Within DFT (r2SCAN), Mg₂AgIn [P4/mmm, #123] is found to have an interband ε2 (0.5 eV) of 89, an interband ε2 (0.75 eV) of 55, an interband ε2 (1 eV) of 35, an interband ε2 (1.25 eV) of 25, an interband ε2 (1.5 eV) of 22 and an interband ε2 (2 eV) of 19.
Within DFT (r2SCAN), Y₆Pd₂Zn [Immm, #71] is found to have a unscreened plasma energy of free electrons of 1.68 eV, a least unscreened plasma energy over polarisations of 1.40 eV, a lowest plasmon of 11.87 eV, a plasmonic quality −ε1/ε2 at 633 nm of 0.19, a sunlight absorbed by an opaque piece of 42 % and a daylight through a 10 nm film of 27 %.